Neutral antisite calcium on the manganese sublattice in Ca2MnWN4 in Pmn2_1, no. 31 (32-atom supercell) was studied in r2SCAN+rVV10, where its theoretical max. energy gap near EF equals 1.728 eV and its theoretical highest occupied to lowest unoccupied eigenvalue gap equals 1.728 eV.

Within optB86b-vdW, Mg substituting for Ti in ilmenite-type ZnTiO3 in R-3 (1 in 8) is found to have a theoretical max. energy gap near EF of 2.952 eV and a theoretical highest occupied to lowest unoccupied eigenvalue gap of 0.000 eV. When undoped ZnTiO3 (R-3) is measured, the band gap is 3.06 eV.

Within DD-PBE0, trirutile zinc tantalate is found to have a theoretical max. energy gap near EF of 4.492 eV and a theoretical highest occupied to lowest unoccupied eigenvalue gap of 4.492 eV. Experimentally, ZnTa2O6 (Pbcn) has a band gap of 4.36 eV.

Within DD-r2SCANH, alpha-bismuth triselenide is found to have a theoretical max. energy gap near EF of 0.852 eV and a theoretical highest occupied to lowest unoccupied eigenvalue gap of 0.852 eV. When Bi2Se3 (R-3m) is measured, the band gap is 0.27 eV (tetradymite, 298 K).

SrSnP2O8 in P-3, no. 147 was studied in r2SCANh, where its theoretical max. energy gap near EF equals 5.664 eV and its theoretical highest occupied to lowest unoccupied eigenvalue gap equals 5.664 eV. In the lab, SrSnP2O8 (phase not stated) shows an optical gap of 3.76 eV (UV absorption edge, UV-Vis absorption).

Sr4Hf3TiO12 in P-1, no. 2 was studied in HSE06, where its theoretical max. energy gap near EF equals 4.409 eV and its theoretical highest occupied to lowest unoccupied eigenvalue gap equals 4.409 eV.

In4ClI3 in Cmmm was studied in PBEsol, where its theoretical max. energy gap near EF equals 0.610 eV and its theoretical highest occupied to lowest unoccupied eigenvalue gap equals 0.610 eV.

Within RS-DDH, a neutral sulfur vacancy defect in Cs2Ni3S4 in Fmmm, no. 69 (36-atom supercell) is found to have a theoretical max. energy gap near EF of 1.949 eV and a theoretical highest occupied to lowest unoccupied eigenvalue gap of 1.949 eV.

Within HSE06, Mg substituting for Li (site 1 of 3) in Li3NpO4 in Fmmm (1 in 12) is found to have a theoretical max. energy gap near EF of 2.086 eV, a theoretical highest occupied to lowest unoccupied eigenvalue gap of 2.086 eV, a total spin moment ms of the cell of 9 μ_B and a highest spin moment of any atom of 2.449 μ_B.

Phosphorus on the tellurium site in bismuth oxytelluride in I4/mmm, no. 139 (sublattice concentration 1/5) was studied in r²SCAN, where its theoretical max. energy gap near EF equals 0.387 eV and its theoretical highest occupied to lowest unoccupied eigenvalue gap equals 0.000 eV.

A neutral beryllium vacancy defect in BeZnTe2 in P-4m2, no. 115 (32-atom supercell) was studied in HSE06 (remark: doubtful: the run may have ended in a false, metastable or unconverged electronic or spin state), where its theoretical max. energy gap near EF equals 2.314 eV, its total spin moment ms of the cell equals 0.250 μ_B and its highest spin moment of any atom equals 0.028 μ_B.

H4CoO2Br2 in C2/m, no. 12 was studied in r2SCAN0 (remark: doubtful), where its theoretical max. energy gap near EF equals 5.490 eV.